Relaxed structures from a DFT study of RuCp2 adsorbed on Ru(10-15) precovered with 8.9 O per nm²

They can include metastable forms and reference structures, such as a clean host or a free molecule. Learned potentials proposed many of the starting structures, and made any amorphous part.

A slab (C10H10O15Ru101), relaxed in rev-vdW-DF2 with the first 50 atoms held:
136
Lattice="14.2115 0 0 -6.4626 11.9131 0 0 0 27.5" pbc="T T F"
Ru 7.378 0.919 6
Ru 6.086 3.301 6
Ru 4.793 5.684 6
Ru 3.501 8.067 6
Ru 2.208 10.449 6
Ru 0.273 0.148 6.134
Ru -1.02 2.53 6.134
Ru -2.312 4.913 6.134
Ru -3.605 7.296 6.134
Ru -4.897 9.678 6.134
Ru 4.793 1.058 6.803
Ru 3.501 3.441 6.803
Ru 2.208 5.824 6.803
Ru 0.916 8.206 6.803
Ru -0.377 10.589 6.803
Ru 11.899 0.287 6.937
Ru 10.607 2.67 6.937
Ru 9.314 5.053 6.937
Ru 8.022 7.435 6.937
Ru 6.729 9.818 6.937
Ru 2.208 1.198 7.607
Ru 0.916 3.581 7.607
Ru -0.377 5.963 7.607
Ru -1.669 8.346 7.607
Ru -2.962 10.729 7.607
Ru 9.314 0.427 7.741
Ru 8.022 2.81 7.741
Ru 6.729 5.192 7.741
Ru 5.437 7.575 7.741
Ru 4.144 9.957 7.741
Ru -0.377 1.338 8.41
Ru -1.669 3.72 8.41
Ru -2.962 6.103 8.41
Ru -4.254 8.485 8.41
Ru -5.547 10.868 8.41
Ru 6.729 0.567 8.544
Ru 5.437 2.949 8.544
Ru 4.144 5.332 8.544
Ru 2.852 7.714 8.544
Ru 1.559 10.097 8.544
Ru 11.25 1.477 9.214
Ru 9.957 3.86 9.214
Ru 8.665 6.242 9.214
Ru 7.372 8.625 9.214
Ru 6.08 11.008 9.214
Ru 4.144 0.706 9.348
Ru 2.852 3.089 9.348
Ru 1.559 5.471 9.348
Ru 0.267 7.854 9.348
Ru -1.026 10.237 9.348
Ru 8.677 1.62 10.015
Ru 7.365 3.99 9.989
Ru 6.079 6.379 10.004
Ru 4.794 8.741 10.002
Ru 3.508 11.156 10.015
Ru 1.53 0.848 10.105
Ru 0.285 3.234 10.146
Ru -1.021 5.618 10.146
Ru -2.326 7.991 10.124
Ru -3.628 10.362 10.109
Ru 6.054 1.749 10.849
Ru 4.809 4.129 10.814
Ru 3.511 6.513 10.809
Ru 2.191 8.899 10.829
Ru 0.866 11.276 10.845
Ru 13.163 0.99 10.916
Ru 11.892 3.38 10.917
Ru 10.581 5.77 10.925
Ru 7.986 10.485 10.95
Ru 9.278 8.124 10.954
Ru 3.491 1.902 11.634
Ru 0.891 6.642 11.617
Ru -0.358 9.068 11.648
Ru 9.316 3.503 11.704
Ru 2.158 4.288 11.684
Ru 8 5.844 11.681
Ru 6.686 8.23 11.739
Ru -1.642 11.443 11.69
Ru 10.559 1.122 11.764
Ru 5.394 10.581 11.752
Ru 0.835 2.031 12.409
Ru -0.355 4.461 12.365
Ru -1.668 6.806 12.409
Ru -3.094 9.195 12.406
Ru -4.326 11.518 12.383
Ru 8.007 1.296 12.491
Ru 2.955 10.765 12.521
Ru 6.828 3.612 12.578
Ru 5.502 5.991 12.627
Ru 4.165 8.519 12.642
Ru 11.2 4.608 13.148
Ru 7.344 11.72 13.102
Ru 12.494 2.212 13.233
Ru 9.868 6.928 13.172
Ru 8.589 9.371 13.236
O 2.476 1.362 13.278
Ru 4.187 3.89 13.308
Ru 1.662 8.439 13.343
O -1.406 8.558 13.275
O -2.701 10.897 13.34
Ru 5.461 1.475 13.363
Ru 3.015 6.212 13.386
Ru 0.348 10.934 13.476
O 4.623 10.239 13.589
O 11.033 1.147 13.682
O 2.207 4.43 13.736
O 2.022 11.869 13.889
O -1.306 3.946 14.047
Ru 7.528 7.009 13.971
O -2.701 6.376 14.098
O -0.078 1.459 14.159
C 8.47 3.301 14.311
O 4.649 5.532 14.421
O 3.308 7.877 14.379
H 8.664 2.232 14.476
C 9.597 4.236 14.59
O 0.736 9.418 14.618
O 5.85 0.164 14.69
O 4.571 2.568 14.651
C 7.241 3.894 14.76
C 7.4 10.158 14.995
H 6.741 11.038 15.114
H 6.42 3.318 15.193
C 8.944 5.457 15.158
H 10.304 3.788 15.315
C 7.536 5.218 15.3
C 6.855 8.827 15.282
C -5.397 10.13 15.32
H 5.784 8.647 15.389
H -4.73 10.989 15.381
C 9.141 8.805 15.678
H 9.518 6.077 15.845
C 7.91 8.026 15.848
H -4.075 8.474 15.973
H 6.913 5.6 16.111
H 7.783 7.333 16.681

A slab (C10H10O15Ru101), relaxed in rev-vdW-DF2 with the first 50 atoms held:
136
Lattice="14.2115 0 0 -6.4626 11.9131 0 0 0 27.5" pbc="T T F"
Ru 7.378 0.919 6
Ru 6.086 3.301 6
Ru 4.793 5.684 6
Ru 3.501 8.067 6
Ru 2.208 10.449 6
Ru 0.273 0.148 6.134
Ru -1.02 2.53 6.134
Ru -2.312 4.913 6.134
Ru -3.605 7.296 6.134
Ru -4.897 9.678 6.134
Ru 4.793 1.058 6.803
Ru 3.501 3.441 6.803
Ru 2.208 5.824 6.803
Ru 0.916 8.206 6.803
Ru -0.377 10.589 6.803
Ru 11.899 0.287 6.937
Ru 10.607 2.67 6.937
Ru 9.314 5.053 6.937
Ru 8.022 7.435 6.937
Ru 6.729 9.818 6.937
Ru 2.208 1.198 7.607
Ru 0.916 3.581 7.607
Ru -0.377 5.963 7.607
Ru -1.669 8.346 7.607
Ru -2.962 10.729 7.607
Ru 9.314 0.427 7.741
Ru 8.022 2.81 7.741
Ru 6.729 5.192 7.741
Ru 5.437 7.575 7.741
Ru 4.144 9.957 7.741
Ru -0.377 1.338 8.41
Ru -1.669 3.72 8.41
Ru -2.962 6.103 8.41
Ru -4.254 8.485 8.41
Ru -5.547 10.868 8.41
Ru 6.729 0.567 8.544
Ru 5.437 2.949 8.544
Ru 4.144 5.332 8.544
Ru 2.852 7.714 8.544
Ru 1.559 10.097 8.544
Ru 11.25 1.477 9.214
Ru 9.957 3.86 9.214
Ru 8.665 6.242 9.214
Ru 7.372 8.625 9.214
Ru 6.08 11.008 9.214
Ru 4.144 0.706 9.348
Ru 2.852 3.089 9.348
Ru 1.559 5.471 9.348
Ru 0.267 7.854 9.348
Ru -1.026 10.237 9.348
Ru 8.688 1.621 9.994
Ru 7.373 4 9.989
Ru 6.073 6.378 9.972
Ru 4.798 8.779 10.009
Ru 3.489 11.138 9.961
Ru 1.53 0.848 10.12
Ru 0.263 3.215 10.125
Ru -1.023 5.613 10.149
Ru -2.334 7.996 10.124
Ru -3.618 10.345 10.134
Ru 6.038 1.757 10.847
Ru 4.785 4.134 10.808
Ru 3.506 6.52 10.827
Ru 2.202 8.909 10.833
Ru 0.902 11.277 10.826
Ru 13.2 0.977 10.936
Ru 11.87 3.35 10.916
Ru 10.595 5.756 10.906
Ru 9.307 8.124 10.932
Ru 7.999 10.493 10.992
Ru 3.535 1.913 11.639
Ru 0.839 6.622 11.569
Ru 10.612 1.175 11.718
Ru 9.303 3.502 11.69
Ru 2.211 4.295 11.683
Ru 8.047 5.839 11.687
Ru 6.67 8.325 11.729
Ru -0.36 9.053 11.682
Ru -1.656 11.455 11.66
Ru 5.437 10.618 11.751
Ru 7.997 1.321 12.434
Ru -0.459 4.442 12.427
Ru -1.662 6.763 12.402
Ru -4.299 11.542 12.383
Ru 0.873 2.006 12.497
Ru -3.029 9.163 12.508
Ru 6.855 3.634 12.602
Ru 5.477 5.997 12.555
Ru 4.161 8.398 12.574
Ru 2.812 10.816 12.552
Ru 12.509 2.21 13.17
Ru 11.171 4.559 13.158
Ru 9.892 6.836 13.219
Ru 7.373 11.63 13.226
O 4.462 11.732 13.151
O 2.55 1.356 13.297
O 1.214 3.828 13.336
Ru 4.249 3.901 13.315
O -1.304 8.49 13.334
Ru 8.516 9.346 13.257
O -2.651 10.935 13.324
Ru 0.444 10.997 13.35
Ru 5.537 1.465 13.363
Ru 3.087 6.14 13.444
O 1.237 6.837 13.525
Ru 1.67 8.769 13.459
Ru 7.493 6.995 13.806
O -2.626 6.278 14.101
O -0.146 1.447 14.158
O -1.451 3.893 14.164
O -4.073 8.637 14.153
C 8.419 3.409 14.429
O 4.692 5.588 14.39
O 3.364 7.98 14.371
O 2.073 10.404 14.419
H 8.53 2.322 14.581
O 4.652 2.607 14.638
O 6.253 0.267 14.684
C 9.602 4.288 14.667
C 7.228 4.084 14.827
C 9.021 5.606 15.117
H 6.358 3.572 15.242
C 6.608 10.984 15.23
C 7.577 5.441 15.284
C 5.599 9.96 15.323
H 4.526 10.142 15.329
C 7.906 10.324 15.284
H 10.274 3.854 15.431
C 7.643 8.892 15.411
C 6.202 8.723 15.478
H 12.905 0.077 15.618
H 5.662 7.793 15.663
H -5.398 10.789 15.669
H 9.591 6.213 15.826
H 8.374 8.26 15.922
H 7.044 5.843 16.154

A slab (C10H10O15Ru101), relaxed in rev-vdW-DF2 with the first 50 atoms held:
136
Lattice="14.2115 0 0 -6.4626 11.9131 0 0 0 27.5" pbc="T T F"
Ru 7.378 0.919 6
Ru 6.086 3.301 6
Ru 4.793 5.684 6
Ru 3.501 8.067 6
Ru 2.208 10.449 6
Ru 0.273 0.148 6.134
Ru -1.02 2.53 6.134
Ru -2.312 4.913 6.134
Ru -3.605 7.296 6.134
Ru -4.897 9.678 6.134
Ru 4.793 1.058 6.803
Ru 3.501 3.441 6.803
Ru 2.208 5.824 6.803
Ru 0.916 8.206 6.803
Ru -0.377 10.589 6.803
Ru 11.899 0.287 6.937
Ru 10.607 2.67 6.937
Ru 9.314 5.053 6.937
Ru 8.022 7.435 6.937
Ru 6.729 9.818 6.937
Ru 2.208 1.198 7.607
Ru 0.916 3.581 7.607
Ru -0.377 5.963 7.607
Ru -1.669 8.346 7.607
Ru -2.962 10.729 7.607
Ru 9.314 0.427 7.741
Ru 8.022 2.81 7.741
Ru 6.729 5.192 7.741
Ru 5.437 7.575 7.741
Ru 4.144 9.957 7.741
Ru -0.377 1.338 8.41
Ru -1.669 3.72 8.41
Ru -2.962 6.103 8.41
Ru -4.254 8.485 8.41
Ru -5.547 10.868 8.41
Ru 6.729 0.567 8.544
Ru 5.437 2.949 8.544
Ru 4.144 5.332 8.544
Ru 2.852 7.714 8.544
Ru 1.559 10.097 8.544
Ru 11.25 1.477 9.214
Ru 9.957 3.86 9.214
Ru 8.665 6.242 9.214
Ru 7.372 8.625 9.214
Ru 6.08 11.008 9.214
Ru 4.144 0.706 9.348
Ru 2.852 3.089 9.348
Ru 1.559 5.471 9.348
Ru 0.267 7.854 9.348
Ru -1.026 10.237 9.348
Ru 8.686 1.621 10.019
Ru 7.375 3.984 9.986
Ru 6.078 6.376 10.002
Ru 4.796 8.739 10.005
Ru 3.509 11.154 10.022
Ru 1.528 0.85 10.108
Ru -2.322 7.989 10.12
Ru -3.628 10.362 10.109
Ru 0.261 3.224 10.165
Ru -1.005 5.609 10.154
Ru 4.809 4.132 10.815
Ru 3.519 6.503 10.794
Ru 2.194 8.901 10.832
Ru 0.868 11.273 10.837
Ru 13.169 0.988 10.915
Ru 6.052 1.744 10.852
Ru 11.894 3.379 10.926
Ru 10.574 5.76 10.928
Ru 9.276 8.124 10.951
Ru 7.981 10.48 10.951
Ru 3.499 1.91 11.632
Ru 2.207 4.253 11.587
Ru -0.367 9.076 11.647
Ru 9.31 3.502 11.72
Ru 8.004 5.841 11.68
Ru 0.931 6.649 11.658
Ru 6.691 8.224 11.734
Ru -1.647 11.439 11.687
Ru 10.573 1.118 11.782
Ru 5.384 10.551 11.766
Ru 0.856 2.054 12.432
Ru -0.254 4.516 12.443
Ru -1.698 6.807 12.398
Ru -3.097 9.192 12.406
Ru -4.331 11.518 12.379
Ru 8.014 1.281 12.488
Ru 2.95 10.748 12.534
Ru 6.823 3.602 12.578
Ru 5.488 5.989 12.618
Ru 4.138 8.464 12.693
Ru 7.342 11.725 13.1
Ru 12.501 2.243 13.209
Ru 11.215 4.607 13.153
Ru 9.869 6.932 13.166
Ru 8.587 9.367 13.235
O 2.489 1.355 13.282
Ru 4.187 3.896 13.307
Ru 2.97 6.159 13.338
O -1.404 8.548 13.27
O -2.709 10.888 13.338
Ru 5.465 1.451 13.366
Ru 1.641 8.54 13.371
O 0.901 5.91 13.55
Ru 0.345 10.959 13.466
O 4.609 10.195 13.597
O 11.121 1.083 13.689
O 2.034 11.875 13.904
Ru 7.523 7.004 13.975
O -1.315 3.94 14.074
O -2.712 6.379 14.104
O -0.071 1.454 14.158
C 8.503 3.297 14.305
O 4.576 5.568 14.377
O 3.196 7.878 14.424
H 8.716 2.232 14.464
O 4.557 2.613 14.63
C 9.611 4.251 14.592
O 5.814 0.148 14.696
O 0.704 9.476 14.668
C 7.263 3.865 14.755
C 7.378 10.144 14.988
H 6.714 11.023 15.097
H 6.462 3.269 15.197
C 8.935 5.46 15.159
H 10.32 3.814 15.323
C 7.531 5.197 15.292
C 6.837 8.813 15.285
C -5.42 10.124 15.317
H 5.766 8.632 15.4
H -4.758 10.987 15.38
C 9.123 8.802 15.681
H 9.497 6.085 15.853
C 7.894 8.02 15.854
H -4.091 8.477 15.977
H 6.893 5.573 16.096
H 7.77 7.327 16.687

A slab (C10H10O15Ru101), relaxed in rev-vdW-DF2 with the first 50 atoms held:
136
Lattice="14.2115 0 0 -6.4626 11.9131 0 0 0 27.5" pbc="T T F"
Ru 7.378 0.919 6
Ru 6.086 3.301 6
Ru 4.793 5.684 6
Ru 3.501 8.067 6
Ru 2.208 10.449 6
Ru 0.273 0.148 6.134
Ru -1.02 2.53 6.134
Ru -2.312 4.913 6.134
Ru -3.605 7.296 6.134
Ru -4.897 9.678 6.134
Ru 4.793 1.058 6.803
Ru 3.501 3.441 6.803
Ru 2.208 5.824 6.803
Ru 0.916 8.206 6.803
Ru -0.377 10.589 6.803
Ru 11.899 0.287 6.937
Ru 10.607 2.67 6.937
Ru 9.314 5.053 6.937
Ru 8.022 7.435 6.937
Ru 6.729 9.818 6.937
Ru 2.208 1.198 7.607
Ru 0.916 3.581 7.607
Ru -0.377 5.963 7.607
Ru -1.669 8.346 7.607
Ru -2.962 10.729 7.607
Ru 9.314 0.427 7.741
Ru 8.022 2.81 7.741
Ru 6.729 5.192 7.741
Ru 5.437 7.575 7.741
Ru 4.144 9.957 7.741
Ru -0.377 1.338 8.41
Ru -1.669 3.72 8.41
Ru -2.962 6.103 8.41
Ru -4.254 8.485 8.41
Ru -5.547 10.868 8.41
Ru 6.729 0.567 8.544
Ru 5.437 2.949 8.544
Ru 4.144 5.332 8.544
Ru 2.852 7.714 8.544
Ru 1.559 10.097 8.544
Ru 11.25 1.477 9.214
Ru 9.957 3.86 9.214
Ru 8.665 6.242 9.214
Ru 7.372 8.625 9.214
Ru 6.08 11.008 9.214
Ru 4.144 0.706 9.348
Ru 2.852 3.089 9.348
Ru 1.559 5.471 9.348
Ru 0.267 7.854 9.348
Ru -1.026 10.237 9.348
Ru 8.676 1.601 10.024
Ru 7.365 3.996 9.999
Ru 6.078 6.381 9.983
Ru 4.79 8.747 10.014
Ru 3.502 11.163 10.019
Ru 1.537 0.848 10.106
Ru -1.033 5.594 10.095
Ru -2.304 8.015 10.148
Ru -3.625 10.37 10.113
Ru 0.284 3.237 10.178
Ru 4.815 4.135 10.826
Ru 3.486 6.517 10.813
Ru 2.189 8.879 10.826
Ru 0.882 11.294 10.802
Ru 13.185 0.978 10.908
Ru 6.049 1.739 10.854
Ru 11.898 3.372 10.899
Ru 10.581 5.76 10.925
Ru 9.275 8.12 10.905
Ru 8.01 10.491 10.94
Ru 3.514 1.908 11.652
Ru 9.305 3.497 11.675
Ru 2.174 4.274 11.707
Ru 7.971 5.864 11.708
Ru 0.89 6.66 11.652
Ru 6.688 8.236 11.699
Ru -0.389 9.061 11.675
Ru 5.396 10.604 11.737
Ru -1.663 11.431 11.659
Ru 10.578 1.113 11.773
Ru 0.857 2.016 12.428
Ru -0.448 4.412 12.442
Ru -1.807 6.853 12.449
Ru -4.319 11.526 12.393
Ru 8.033 1.341 12.526
Ru -3.083 9.031 12.456
Ru 2.936 10.77 12.535
Ru 6.854 3.648 12.557
Ru 5.486 6.048 12.612
Ru 4.212 8.531 12.594
Ru 11.172 4.512 13.124
Ru 9.929 6.921 13.116
Ru 7.373 11.684 13.118
Ru 12.541 2.18 13.165
Ru 8.544 9.346 13.177
O 2.522 1.366 13.306
Ru 4.218 3.934 13.32
O -0.12 6.186 13.315
O -2.704 10.8 13.273
Ru 5.493 1.488 13.38
Ru 3.025 6.197 13.366
Ru 1.591 8.533 13.386
Ru 0.421 10.928 13.357
O 4.599 10.267 13.567
O 11.034 1.169 13.685
O 2.246 4.416 13.749
O -0.238 9.077 13.701
O 8.516 0.01 13.923
Ru 7.471 7.185 14.043
O -2.694 7.796 14.035
O -0.065 1.427 14.159
O -1.437 3.901 14.167
O 3.187 7.944 14.303
C 8.461 3.137 14.399
O 4.693 5.605 14.419
O 5.909 0.105 14.605
C 9.83 3.659 14.607
C 7.515 4.195 14.623
O 4.715 2.639 14.66
H 8.24 2.124 14.755
C 9.735 5.074 14.894
C 8.28 5.422 14.963
C 7.413 9.996 14.953
H 10.538 2.991 15.106
H 6.561 4.011 15.124
H 7.065 11.037 15.142
H 5.401 8.975 15.229
C 6.482 8.882 15.27
C 8.739 9.555 15.355
H 10.431 5.551 15.591
H -4.618 10.199 15.567
C 8.578 8.226 15.916
H 8.039 5.735 15.99
C 7.186 7.927 16.059
H 9.398 7.666 16.364
H 6.732 7.179 16.707

A slab (C10H10O15Ru101, net moment 0.4 μB), relaxed in rev-vdW-DF2 with the first 50 atoms held:
136
Lattice="14.2115 0 0 -6.4626 11.9131 0 0 0 27.5" pbc="T T F"
Ru 7.378 0.919 6
Ru 6.086 3.301 6
Ru 4.793 5.684 6
Ru 3.501 8.067 6
Ru 2.208 10.449 6
Ru 0.273 0.148 6.134
Ru -1.02 2.53 6.134
Ru -2.312 4.913 6.134
Ru -3.605 7.296 6.134
Ru -4.897 9.678 6.134
Ru 4.793 1.058 6.803
Ru 3.501 3.441 6.803
Ru 2.208 5.824 6.803
Ru 0.916 8.206 6.803
Ru -0.377 10.589 6.803
Ru 11.899 0.287 6.937
Ru 10.607 2.67 6.937
Ru 9.314 5.053 6.937
Ru 8.022 7.435 6.937
Ru 6.729 9.818 6.937
Ru 2.208 1.198 7.607
Ru 0.916 3.581 7.607
Ru -0.377 5.963 7.607
Ru -1.669 8.346 7.607
Ru -2.962 10.729 7.607
Ru 9.314 0.427 7.741
Ru 8.022 2.81 7.741
Ru 6.729 5.192 7.741
Ru 5.437 7.575 7.741
Ru 4.144 9.957 7.741
Ru -0.377 1.338 8.41
Ru -1.669 3.72 8.41
Ru -2.962 6.103 8.41
Ru -4.254 8.485 8.41
Ru -5.547 10.868 8.41
Ru 6.729 0.567 8.544
Ru 5.437 2.949 8.544
Ru 4.144 5.332 8.544
Ru 2.852 7.714 8.544
Ru 1.559 10.097 8.544
Ru 11.25 1.477 9.214
Ru 9.957 3.86 9.214
Ru 8.665 6.242 9.214
Ru 7.372 8.625 9.214
Ru 6.08 11.008 9.214
Ru 4.144 0.706 9.348
Ru 2.852 3.089 9.348
Ru 1.559 5.471 9.348
Ru 0.267 7.854 9.348
Ru -1.026 10.237 9.348
Ru 8.698 1.626 10.023
Ru 7.379 3.999 9.986
Ru 6.093 6.388 10.021
Ru 4.802 8.786 10.021
Ru 3.487 11.145 9.973
Ru 1.536 0.852 10.117
Ru 0.262 3.207 10.11
Ru -1.032 5.635 10.132
Ru -2.335 7.976 10.135
Ru -3.621 10.361 10.115
Ru 6.037 1.739 10.811
Ru 4.765 4.126 10.808
Ru 3.471 6.506 10.791
Ru 2.182 8.915 10.807
Ru 0.9 11.28 10.826
Ru 13.194 0.982 10.896
Ru 11.877 3.356 10.924
Ru 10.57 5.752 10.915
Ru 9.276 8.11 10.917
Ru 7.985 10.501 10.936
Ru 2.235 4.291 11.642
Ru -0.361 9.05 11.646
Ru 10.605 1.154 11.74
Ru 3.543 1.938 11.677
Ru 9.333 3.489 11.706
Ru 0.856 6.653 11.669
Ru 5.454 10.668 11.735
Ru -1.645 11.458 11.666
Ru 8.031 5.867 11.793
Ru 6.683 8.292 11.803
Ru -0.439 4.4 12.313
Ru 7.98 1.359 12.447
Ru -3.087 9.209 12.426
Ru -4.313 11.527 12.395
Ru 0.801 1.959 12.453
Ru 6.731 3.714 12.473
Ru -1.748 6.628 12.48
Ru 4.206 8.304 12.476
Ru 5.556 6.088 12.606
Ru 2.834 10.827 12.562
Ru 12.517 2.237 13.173
Ru 11.264 4.439 13.206
Ru 9.886 7.022 13.157
O -1.42 8.439 13.243
Ru 8.671 9.284 13.226
O 4.522 11.713 13.18
Ru 7.404 11.668 13.194
O 2.486 1.35 13.317
O 1.129 3.755 13.294
Ru 2.884 6.239 13.332
O -2.654 10.915 13.339
Ru 0.47 10.989 13.343
Ru 5.584 1.554 13.39
Ru 4.248 3.907 13.39
Ru 1.691 8.63 13.377
O 7.171 5.329 13.577
O 5.79 7.856 13.605
O 0.994 6.85 13.737
O -2.88 6.236 14.181
O 2.087 10.206 14.395
O 7.766 10.374 14.518
O 11.747 3.174 14.611
O 6.308 0.273 14.65
O 4.81 2.659 14.74
O 3.278 5.013 14.678
H 0.029 4.979 15.225
H 1.999 1.882 15.433
C 0.01 5.048 16.309
C 1.892 1.901 16.514
H -1.907 4.016 16.845
H 1.942 6.104 16.759
H -0.052 0.824 16.874
H 3.743 2.997 17.137
C 1.024 5.65 17.122
C -1.012 4.538 17.172
C 0.813 1.347 17.276
C 2.823 2.495 17.423
Ru 0.885 3.518 17.621
C -0.63 4.825 18.523
C 0.628 5.513 18.493
C 1.078 1.599 18.663
C 2.321 2.309 18.753
H -1.194 4.565 19.415
H 1.185 5.866 19.357
H 0.448 1.303 19.497
H 2.798 2.645 19.669

A slab (C10H10O15Ru101, net moment 0.3 μB), relaxed in rev-vdW-DF2 with the first 50 atoms held:
136
Lattice="14.2115 0 0 -6.4626 11.9131 0 0 0 27.5" pbc="T T F"
Ru 7.378 0.919 6
Ru 6.086 3.302 6
Ru 4.793 5.684 6
Ru 3.501 8.067 6
Ru 2.208 10.449 6
Ru 0.273 0.148 6.134
Ru -1.02 2.53 6.134
Ru -2.312 4.913 6.134
Ru -3.605 7.296 6.134
Ru -4.897 9.678 6.134
Ru 4.793 1.058 6.804
Ru 3.501 3.441 6.804
Ru 2.208 5.824 6.804
Ru 0.916 8.206 6.804
Ru -0.377 10.589 6.804
Ru 11.899 0.288 6.937
Ru 10.607 2.67 6.937
Ru 9.314 5.053 6.937
Ru 8.022 7.435 6.937
Ru 6.729 9.818 6.937
Ru 2.208 1.198 7.607
Ru 0.916 3.581 7.607
Ru -0.377 5.963 7.607
Ru -1.669 8.346 7.607
Ru -2.962 10.728 7.607
Ru 9.314 0.427 7.741
Ru 8.022 2.81 7.741
Ru 6.729 5.192 7.741
Ru 5.437 7.575 7.741
Ru 4.144 9.958 7.741
Ru -0.377 1.338 8.41
Ru -1.669 3.72 8.41
Ru -2.962 6.103 8.41
Ru -4.254 8.485 8.41
Ru -5.547 10.868 8.41
Ru 6.729 0.567 8.544
Ru 5.437 2.949 8.544
Ru 4.144 5.332 8.544
Ru 2.852 7.714 8.544
Ru 1.559 10.097 8.544
Ru 11.25 1.477 9.214
Ru 9.957 3.86 9.214
Ru 8.665 6.242 9.214
Ru 7.372 8.625 9.214
Ru 6.08 11.008 9.214
Ru 4.144 0.706 9.348
Ru 2.852 3.089 9.348
Ru 1.559 5.471 9.348
Ru 0.267 7.854 9.348
Ru -1.026 10.237 9.348
Ru 8.682 1.62 10.023
Ru 7.393 4.021 10.023
Ru 6.078 6.372 9.973
Ru 4.808 8.763 10.004
Ru 3.512 11.143 10.013
Ru 1.559 0.869 10.139
Ru 0.248 3.22 10.116
Ru -1.035 5.596 10.108
Ru -2.347 8.006 10.13
Ru -3.61 10.357 10.135
Ru 6.059 1.736 10.804
Ru 4.772 4.145 10.8
Ru 3.481 6.507 10.825
Ru 2.149 8.904 10.798
Ru 0.889 11.264 10.803
Ru 13.167 0.979 10.929
Ru 11.862 3.338 10.911
Ru 10.589 5.746 10.942
Ru 9.308 8.164 10.927
Ru 7.965 10.504 10.937
Ru 2.228 4.295 11.64
Ru 0.937 6.685 11.647
Ru -1.661 11.448 11.622
Ru 3.46 1.882 11.684
Ru 8.057 5.887 11.741
Ru 6.704 8.268 11.701
Ru -0.35 9.081 11.699
Ru 5.443 10.6 11.731
Ru 10.621 1.1 11.799
Ru 9.284 3.524 11.799
Ru -4.352 11.57 12.349
Ru 0.886 1.998 12.403
Ru -0.5 4.449 12.429
Ru -1.699 6.781 12.39
Ru 4.088 8.476 12.424
Ru 6.802 3.535 12.487
Ru -3.023 9.144 12.491
Ru 2.817 10.843 12.532
Ru 8.145 1.327 12.591
Ru 5.4 6.032 12.564
Ru 12.5 2.259 13.142
Ru 11.243 4.576 13.212
Ru 10.011 6.818 13.224
O 7.074 6.92 13.159
Ru 7.376 11.709 13.208
Ru 5.456 1.514 13.344
O 1.2 3.758 13.278
O -0.057 6.149 13.328
Ru 3.038 6.183 13.343
Ru 1.675 8.736 13.324
Ru 8.48 9.427 13.252
O -2.735 10.985 13.276
Ru 4.304 3.846 13.361
O -1.335 8.511 13.37
Ru 0.379 11.005 13.354
O 9.758 0.562 13.579
O 8.386 3.087 13.602
O 6.611 9.986 13.637
O 3.567 2.054 13.743
O -0.152 1.505 14.115
O -4.209 8.643 14.1
O 4.645 5.45 14.403
O 6.002 0.165 14.603
O 10.423 5.53 14.612
O 2.252 7.475 14.565
H 1.588 3.293 15.366
H -0.388 6.413 15.488
C 1.708 3.337 16.445
C -0.385 6.366 16.574
H 3.485 4.697 16.706
H -2.145 5.049 17.035
H 1.395 7.629 17.101
H 0.036 2.03 17.177
C 2.707 4.081 17.154
C 0.882 2.673 17.407
C -1.303 5.637 17.394
C 0.563 7.013 17.432
Ru 0.726 4.844 17.713
C 2.498 3.874 18.557
C 1.369 3.004 18.714
C -0.924 5.831 18.763
C 0.229 6.684 18.787
H 3.093 4.301 19.361
H -1.425 5.408 19.631
H 0.958 2.654 19.657
H 0.757 7.021 19.675
